[HSE06 + transition-state theory with a kT/h prefactor] an O vacancy near the interface of amorphous ZrO2 on amorphous Al2O3, 0.9 Å into the amorphous Al2O3 from interface 1, total charge +1, reaction: H in the O vacancy → the vacancy + H on a nearby anion (remark: one path at one site in one model; the products have a lower arrangement; not checked against measurements): zero-point-corrected log10 of the reverse reaction rate in s⁻¹ at 125 °C = 7.0, zero-point-corrected log10 of the reverse reaction rate in s⁻¹ at 400 °C = 9.6
[HSE06 (partly with r²SCAN force constants) + T-matrix and Boltzmann transport] 3C-carborundum, silver on the silicon site, neutral, 3 unpaired electrons, 1e20 defects/cm³ (remark: the same calculation in r2SCAN missed its lab check; leaves out scattering by the defect's spin or reorientation; from a small supercell, whose images affect the defect strongly): mean phonon-defect scattering rate at 2 THz (force-constant perturbation only) = 0.13 ns⁻¹, mean phonon-defect scattering rate at 3 THz (force-constant perturbation only) = 0.76 ns⁻¹, mean phonon-defect scattering rate at 4 THz (force-constant perturbation only) = 3.2 ns⁻¹, mean phonon-defect scattering rate at 6 THz (force-constant perturbation only) = 80 ns⁻¹, mean phonon-defect scattering rate at 8 THz (force-constant perturbation only) = 120 ns⁻¹, mean phonon-defect scattering rate at 12 THz (force-constant perturbation only) = 84 ns⁻¹
[LAK + Landauer transport] interstitial O at the asymmetric 53° grain boundary (12 -10 -2 3)/(-4 -6 10 13) in hcp Ru, site ranked 118 of 161 from the most stable by a learned potential, 0.77 solute atoms per nm² (remark: the same calculation in r2SCAN missed its lab check on pure metals' clean boundaries): solute-induced increase in specific grain boundary resistance = 0.061 fΩ m², AR = 0.857 fΩ m², averaged electron reflection probability from the (12 -10 -2 3)-oriented grain = 54.2 %, averaged electron reflection probability from the (-4 -6 10 13)-oriented grain = 61.1 %, Landauer–Büttiker conductance per unit area = 0.6728 ×10¹⁵ S/m²
[r²SCAN-D4//ωB97X-D3(BJ)] gas-phase dissociation AlMe3(thf) → AlMe2(thf) + CH3, thf: tetrahydrofuran (remark: not checked against measurements): bond dissociation energy D_0 = 3.38 eV
[r²SCAN+rVV10] CO adsorbed on bare W(110), coverage 0.88 per nm², intact: q_ads (Bader, net) = -1.13 e, change in surface work function due to the adsorbate = 0.12 eV
[PBE0-D3(BJ)//ωB97X-D3(BJ)] the gas-phase dissociative ionization e⁻ + InMePh → InPh⁺ + CH3 + 2 e⁻ (remark: not checked against measurements): 0 K thermochemical limit for the reaction = 8.27 eV
[RPBE] Sn at the Σ5 symmetric tilt grain boundary on the (310) plane with [001] tilt axis in fcc Au, one solute atom per 0.54 nm² (remark: only its sign in r2SCAN was checked against measurements): Rice-Wang ΔW_sep per solute, most favorable free-surface site on either side of the fracture (< 0 embrittling) = -0.26 eV
[r²SCAN+rVV10] bare TiN(100) surface, reaction MoCl5 → MoCl4* + Cl* at a full inhibitor layer of 1-hexyne (bound by BuCCH → C6H9* + ½ H2; 5.6 per nm²), less one molecule per cell,, 1.78 nm² cell (remark: not checked against measurements; other bonds change too; the inhibitors move aside, over an unknown barrier): energy change of reaction from isolated reactants to adsorbed products = -4.20 eV
[r²SCAN] amorphous InGaZnO_x (In/Ga/Zn molar ratio 1/1/2), Zn atom (bonded to 4 O; 3.28 Å from the defect) at an O vacancy (charge 0; the missing O was bonded to 2 In and 2 Zn; nearest metals Zn at 1.7 Å, In at 2.2 Å, In at 2.6 Å, Zn at 3.0 Å and Ga at 3.1 Å) (remark: such values missed their lab check; a learned potential made the glass): ⁶⁷Zn NMR quadrupolar coupling parameter C_Q = -14.0 MHz, quadrupole asymmetry parameter η = 0.87
[transition-state theory with Eckart tunneling on CCSD(T)//ωB97X-D3(BJ)] exchange reaction HfF4(g) + Si2H6(g) → HfHF3(g) + SiH3SiH2F(g) (remark: not checked against measurements; its basis overbinds saddles with such heavy atoms, so the barrier is probably too low): log10 k_HPL at 100 °C (k in cm³/molecule/s) = -27.0, log10 k_HPL at 200 °C (k in cm³/molecule/s) = -24.3, log10 k_HPL at 300 °C (k in cm³/molecule/s) = -22.5, log10 k_HPL at 400 °C (k in cm³/molecule/s) = -21.2
[ωB97M-V//PBE0-D3(BJ)] gas-phase reaction NbF4 → NbF3 + F (remark: not checked against measurements; a ground state's spin is unsure): DH_298 (bond dissociation enthalpy) = 553.3 kJ/mol, Gibbs free energy of reaction at 298 K and 1 bar = 509 kJ/mol, Gibbs free energy of reaction at 500 K and 1 bar = 480 kJ/mol, Gibbs free energy of reaction at 700 K and 1 bar = 452 kJ/mol
[r²SCAN] Ce-doped polar orthorhombic HfO2 (Pca2₁) with Ce on 6.25% of cation sites, (111) film at 0% biaxial strain, one quasi-random Hf30Ce2O64 cell (remark: not checked against measurements): calculated energy band gap (counting any defect levels) = 2.33 eV
[HSE06+rVV10 on r²SCAN+rVV10 geometries] one In atom on a free-standing trigonal-prismatic (1H) WSe2 monolayer lacking one Se atom in the upper face and the Se atom directly beneath it (remark: the same calculation in r2SCAN+rVV10 missed its lab check): depth of the deepest binding site below the free-atom energy (positive if bound) = 2.40 eV, ΔE_min (ref. adatom on pristine sheet) = -1.52 eV
[DD-PBE0] substitutional fluorine impurity (F_O) in low-density (5.24 g cm⁻³) amorphous InGaZnO4, at an O site originally bonded to Ga at 1.81 Å, Ga at 1.85 Å, Zn at 2.01 Å, Fermi level at the conduction band minimum, against ½F2 and ½O2 (remark: a learned potential made the glass; not checked against measurements; one site in one model; may include the glass's own relaxation): E_form, charge state +1 = 0.25 eV
[HSE06+rVV10 on r²SCAN+rVV10 geometries] one Al atom on free-standing monolayer h-BN with a single B vacancy, at 6% biaxial tension (remark: the same calculation in r2SCAN+rVV10 missed its lab check): depth of the deepest binding site below the free-atom energy (positive if bound) = 12.32 eV, ΔE_min (ref. adatom on pristine sheet) = -11.82 eV
[DD-RSH-CAM] GeSi3 (P-4m2), Ni on Ge's site, an ordered alloy (remark: this method missed its lab check on levels): zero-phonon line for electron capture in charge state 0 = 0.49 eV, relaxation energy for electron capture in charge state 0 = 0.14 eV, average phonon energy for electron capture in charge state 0 = 30 meV, lower-bound Huang-Rhys factor for capture of an electron by the defect with charge 0 = 4.8, classical electron capture barrier ΔEb (initial charge 0) = 0.20 eV, emission peak energy for radiative electron capture in charge state 0 = 0.34 eV
[r²SCAN] Mo at the Σ5 (310)[001] symmetric tilt grain boundary in fcc Ir, substituting on the most compressed Ir site, one solute atom per 0.94 nm² (remark: this method missed its lab check): dopant or impurity segregation energy, bulk Ir substitutional site as zero (negative if trapped) = -0.28 eV
[HSE06] α-quartz SiO2 (P3221), interstitial Ir, net spin 1 μB at charge +2 and 2 μB at charge +1, in a metastable form at charge +1: trap level Et − Ev (2+/+) = 2.62 eV, trap depth Ec − Et (2+/+) = 5.20 eV
[r²SCAN on HSE06 geometries] rutile TiO2 (P42/mnm), vacancy of O, charge +1, spin 1/2, about Cs symmetry, nucleus: Ti with 6 O at 1.91 to 1.99 Å, 3.51 Å from the atom with the most spin (remark: hardly checked against measurements for such a metal; the defect's images may have set the spin's place; its structure isn't quite that of the measured centre; the orbital term is left out, and may be large; in a test radical the isotropic part was over 25% off the all-electron value): ⁴⁷Ti anisotropic hyperfine coupling b (A∥ = a + 2b) = -0.50 MHz
[ωB97X-D3(BJ)] saddle point for the gas-phase WCl5 + CH3OH → W(CH3O)Cl4 + HCl protonolysis reaction, doublet path: breaking W–Cl bond length = 2.61 angstrom, Mayer bond order of the breaking W–Cl bond = 0.49, breaking H–O bond length = 1.35 angstrom, Mayer bond order of the breaking H–O bond = 0.27, length of the forming W–O bond = 1.96 angstrom, MBO of the forming W–O bond = 0.83
[transition-state theory on optB88-vdW//r²SCAN+rVV10] bare Si(100), with buckled dimers (p(2×2)), AsH3 adsorbed, 1.18 nm² cell (remark: not checked against measurements): activation energy of non-dissociative desorption at 250 °C (Arrhenius) = 0.75 eV, log10 of the molecular desorption rate constant in s⁻¹ at 150 °C = 6.5, log10 of the molecular desorption rate constant in s⁻¹ at 250 °C = 8.2, log10 of the molecular desorption rate constant in s⁻¹ at 350 °C = 9.4, log10 of the molecular desorption rate constant in s⁻¹ at 450 °C = 10.2
[PBE0-D3(BJ)/SMD//B3LYP-D4 with 12 explicit outer waters] the aqueous equilibrium [Y(H2O)8]³⁺ + C3H2O4²⁻ ⇌ [Y(C3H2O4)(H2O)5]⁺ + 3 H2O, ligand, in any protonation state: malonate (remark: the same calculation in ωB97M-V/SMD missed its lab check; the method's mean absolute error on like measurements is 2.2 log units): log10 of the complex formation constant at 25 °C = 11.6
[DD-PBE0] one F atom replacing one O atom in amorphous In-Ga-Zn oxide (In:Ga:Zn atomic ratio 2:1:1), Fermi level at the conduction band minimum, against ½F2 and ½O2 (remark: a learned potential made the glass; not checked against measurements; some sites trap no further electrons): σ(E_f) over sites, q = +1 = 0.40 eV
[r²SCAN] amorphous InGaZnO_x (In/Ga/Zn molar ratio 4/2/3), O atom (bonded to 1 In, 1 Ga and 2 Zn; 3.86 Å from the defect) at interstitial H (charge -1; as a hydroxyl; nearest metals Zn at 2.3 Å, Ga at 2.3 Å, Zn at 2.6 Å, Zn at 2.7 Å and In at 2.7 Å) (remark: not checked against measurements; a learned potential made the glass; metals trap two of the electrons, and in HSE06 such forms are almost never as stable as charge +1; without the cell's charged background, about 0.2 eV higher per unit of positive charge; with the core hole its sign may differ): O 1s BE shift (initial state only) vs. mean O BE of the defect-free film = -0.11 eV, initial-state ΔBE(O 1s) vs. the same atom without the defect = 0.08 eV